At the rev-vdW-DF2 level, an ordered monolayer of the phosphonic acid C6H7O3P (R-PO(OH)2 → RPO3H* + H*, R = phenyl, H* on a surface anion) on hexagonal La2O3, clean (0001) surface (remark: not checked against measurements; a small difference, which magnifies errors; at one density or more, protons moved, so the layer isn't quite the equation's product; at one density or more, includes a rearrangement of the surface) shows a ΔE per added molecule (2.99 → 3.74 molecules/nm², ΔE < 0 favorable) of -3.6 eV and a ΔE per added molecule (3.74 → 4.99 molecules/nm², ΔE < 0 favorable) of 0.0 eV.

According to r2SCAN+rVV10 on rev-vdW-DF2 geometries, an ordered monolayer of the phosphonic acid C10H6F17O3P (R-PO(OH)2 → RPO3H* + ½ H2, R = 1H,1H,2H,2H-perfluorodecyl) on adsorbate-free Al(111) surface (remark: not checked against measurements; a thicker slab binds a little more weakly; a small difference, which magnifies errors) has a ΔE per added molecule (2.42 → 2.90 molecules/nm², ΔE < 0 favorable) of -3.3 eV and a ΔE per added molecule (2.90 → 3.63 molecules/nm², ΔE < 0 favorable) of -3.4 eV.

At the r2SCAN+rVV10 on rev-vdW-DF2 geometries level, an ordered monolayer of the carboxylic acid C13H26O2 (R-COOH → RCOO* + H*, R = dodecyl, H* on a surface anion) on bare rutile TiO2(110) (remark: not checked against measurements; sensitive to the slab's thickness; a small difference, which magnifies errors; at one density or more, not every molecule is bonded to the surface; at one density or more, protons moved, so the layer isn't quite the equation's product) shows a ΔE per added molecule (3.49 → 5.23 molecules/nm², ΔE < 0 favorable) of -1.8 eV.

According to rev-vdW-DF2, an ordered monolayer of the carboxylic acid C13H26O2 (R-COOH → RCOO* + ½ H2, R = dodecyl) on bare NiAl(110) (remark: not checked against measurements; a small difference, which magnifies errors) has a ΔE per added molecule (3.46 → 4.33 molecules/nm², ΔE < 0 favorable) of -2.7 eV.

At the optB88-vdW on rev-vdW-DF2 geometries level, an ordered monolayer of the carboxylic acid C9H18O2 (R-COOH → RCOO* + ½ H2, R = octyl) on adsorbate-free Ir(111) surface (remark: not checked against measurements; a thicker slab probably binds a little more strongly; a small difference, which magnifies errors) shows a ΔE per added molecule (3.93 → 4.49 molecules/nm², ΔE < 0 favorable) of -1.6 eV and a ΔE per added molecule (4.49 → 5.24 molecules/nm², ΔE < 0 favorable) of -1.7 eV.

At the optB88-vdW on rev-vdW-DF2 geometries level, an ordered monolayer of the amine C4H11N (R-NH2 → RNH2*, R = butyl) on bare (100) surface of TiN (remark: not checked against measurements; a small difference, which magnifies errors) shows a ΔE per added molecule (3.20 → 3.74 molecules/nm², ΔE < 0 favorable) of -0.8 eV and a ΔE per added molecule (3.74 → 4.48 molecules/nm², ΔE < 0 favorable) of -1.1 eV.

At the optB88-vdW on rev-vdW-DF2 geometries level, an ordered monolayer of the carboxylic acid C8H8O2 (R-COOH → RCOO* + H*, R = benzyl, H* on a surface anion) on bare (0001)-oriented α-Al2O3 substrate (remark: not checked against measurements; a small difference, which magnifies errors; at one density or more, includes a rearrangement of the surface) shows a ΔE per added molecule (3.41 → 5.11 molecules/nm², ΔE < 0 favorable) of -2.7 eV.

At the BEEF-vdW on rev-vdW-DF2 geometries level, an ordered monolayer of the phosphonic acid C4H11O3P (R-PO(OH)2 → RPO3H* + ½ H2, R = butyl) on bare Ti(0001) (remark: not checked against measurements; r2SCAN+rVV10's magnetism here may be an artefact; a small difference, which magnifies errors; at one density or more, without spin, though the layer may be magnetic) shows a ΔE per added molecule (3.85 → 4.49 molecules/nm², ΔE < 0 favorable) of -3.9 eV.

At the BEEF-vdW on rev-vdW-DF2 geometries level, an ordered monolayer of the phosphonic acid C6H7O3P (R-PO(OH)2 → RPO3H* + H*, R = phenyl, H* on a surface anion) on clean rutile GeO2(110) slab (remark: not checked against measurements; sensitive to the slab's thickness; a small difference, which magnifies errors; at one density or more, not every molecule is bonded to the surface; at one density or more, protons moved, so the layer isn't quite the equation's product; at one density or more, a proton has passed between the heads, so the equation gives their average form) shows a ΔE per added molecule (3.74 → 4.20 molecules/nm², ΔE < 0 favorable) of -0.2 eV.

At the BEEF-vdW on rev-vdW-DF2 geometries level, an ordered monolayer of the phosphonic acid C18H39O3P (R-PO(OH)2 → RPO3H* + ½ H2, R = octadecyl) on bare Rh(111) (remark: not checked against measurements; a small difference, which magnifies errors) shows a ΔE per added molecule (3.22 → 4.02 molecules/nm², ΔE < 0 favorable) of -1.9 eV and a ΔE per added molecule (4.02 → 4.60 molecules/nm², ΔE < 0 favorable) of -2.8 eV.

At the optB88-vdW on rev-vdW-DF2 geometries level, an ordered monolayer of the carboxylic acid C19H38O2 (R-COOH → RCOO* + H*, R = octadecyl, H* on a surface anion) on bare tetragonal SrTiO3(001), SrO-ended (remark: not checked against measurements; a small difference, which magnifies errors) shows a ΔE per added molecule (3.30 → 4.95 molecules/nm², ΔE < 0 favorable) of -3.7 eV.

According to rev-vdW-DF2, an ordered monolayer of the phosphonic acid C10H6F17O3P (R-PO(OH)2 → RPO3H* + H*, R = 1H,1H,2H,2H-perfluorodecyl, H* on a surface anion) on clean rutile SnO2(110) slab (remark: not checked against measurements; sensitive to the slab's thickness; a small difference, which magnifies errors; at one density or more, a proton has passed between the heads, so the equation gives their average form; at one density or more, protons moved, so the layer isn't quite the equation's product) has a ΔE per added molecule (2.33 → 3.11 molecules/nm², ΔE < 0 favorable) of -2.1 eV.

According to r2SCAN+rVV10 on rev-vdW-DF2 geometries, an ordered monolayer of the thiol C12H23F3S (R-SH → RS* + H*, R = 12,12,12-trifluorododecyl, H* on a surface anion) on bare m-ZrO2(-111) surface (remark: not checked against measurements; a small difference, which magnifies errors; at one density or more, protons moved, so the layer isn't quite the equation's product) has a ΔE per added molecule (2.25 → 4.51 molecules/nm², ΔE < 0 favorable) of -1.4 eV.

According to optB88-vdW on rev-vdW-DF2 geometries, an ordered monolayer of the thiol C6H6S (R-SH → RS* + ½ H2, R = phenyl) on bare (100) surface of ZrN (remark: not checked against measurements; a small difference, which magnifies errors) has a ΔE per added molecule (3.18 → 3.82 molecules/nm², ΔE < 0 favorable) of -1.7 eV and a ΔE per added molecule (3.82 → 4.77 molecules/nm², ΔE < 0 favorable) of -1.6 eV.

At the rev-vdW-DF2 level, an ordered monolayer of the thiol C6HF5S (R-SH → RS* + ½ H2, R = pentafluorophenyl) on adsorbate-free Ni(111) surface (remark: not checked against measurements; a small difference, which magnifies errors; at one density or more, a lower structure may have been missed) shows a ΔE per added molecule (2.75 → 3.21 molecules/nm², ΔE < 0 favorable) of -2.1 eV.

At the optB88-vdW on rev-vdW-DF2 geometries level, an ordered monolayer of the thiol C6HF5S (R-SH → RS* + ½ H2, R = pentafluorophenyl) on adsorbate-free Ta(110) surface (remark: not checked against measurements; a small difference, which magnifies errors; at one density or more, a packing with broken molecules is lower, so the layer may not last; at one density or more, a ring has leant over, and binds through its carbons) shows a ΔE per added molecule (3.26 → 3.72 molecules/nm², ΔE < 0 favorable) of -1.4 eV.